Simulation summary

TaCu2 (space group Fd-3m); DFT (r2SCAN); density: 12.62 g/cm³; mean distance to the nearest neighbour: 2.568 Å; lattice constant a: 6.869 Å; mean distance from the Cu site to its 6 nearest neighbours: 2.429 Å